{"formula": "chalcopyrite CuBSe2", "xc": "r²SCAN+D3(BJ)-ATM", "V/N [A^3/atom]": 17}
{"formula": "Ge2C", "sg": "I-4m2", "case": "(100) facet, 3.5 Å thick", "xc": "HSE06 hybrid DFT", "remark": "doubtful: it includes the strain energy of another functional's geometry", "γ_surf [J m⁻²]": 1.1}
{"formula": "Ta2Mo3S10", "case": "neutral Mo-on-Ta antisite (site 2 of 2) in a sheet, 30-atom cell", "xc": "HSE06 hybrid DFT", "electron work function [eV]": 6.1}
{"formula": "Pb3SnSe4", "sg": "I4/mmm", "case": "(100) facet, 6.1 Å thick", "xc": "r2SCAN meta-GGA", "average nearest-neighbor distance [angstrom]": 2.776, "separation of the film's two opposite outermost atomic planes [angstrom]": 2.827, "minimum interatomic distance [angstrom]": 2.701}
{"formula": "SnGe7", "sg": "C2/m", "case": "neutral Ge vacancy (site 2 of 5), 32-atom cell, Ge-rich", "xc": "HSE06 hybrid DFT", "remark": "doubtful: it includes the strain energy of another functional's geometry", "formation enthalpy [eV]": 2.4}
{"formula": "PdSe2", "sg": "Pa-3", "case": "Cd substituting for Pd, 1 in 8", "xc": "r2SCAN meta-GGA", "mean density of states in a window of roughly ±0.4 eV centred on E_F [states/eV per atom]": 0.522}
{"formula": "PdAuO2", "sg": "P63/mmc", "case": "gallium dopant on a gold site (Ga_Au), 1 out of 8", "xc": "TM", "remark": "doubtful: it includes the strain energy of another functional's geometry", "ΔE_sub [eV]": -1.1}
{"formula": "KNaLaNbO5", "sg": "P4/nmm", "case": "(100) facet, 5.8 Å thick", "xc": "MS0", "CBM depth below vacuum [eV]": 1.8}
{"formula": "Au4ZnGe", "sg": "Fddd", "case": "(010) facet, 4.5 Å thick", "xc": "vdW-DF2", "electron work function [eV]": 5.2}
{"formula": "NiAgCu2", "sg": "I4/mmm", "case": "(100) facet, 9.3 Å thick", "xc": "DFT (PBEsol)", "mean density of states in a window of roughly ±0.2 eV centred on E_F [states/eV per atom]": 0.576}
{"formula": "Hf2Mn3Fe", "sg": "R-3m", "case": "neutral Mn-on-Fe antisite, 24-atom cell", "xc": "PBEsol+DMFT", "largest persistent d-electron local moment in the paramagnet [μ_B]": 1.137, "largest unscreened (instantaneous) d-shell local moment [μ_B]": 2.333}
{"formula": "OsSbTe", "sg": "P21/c", "xc": "PET-MAD-S 1.6 (machine-learned potential)", "V/N [A^3/atom]": 23}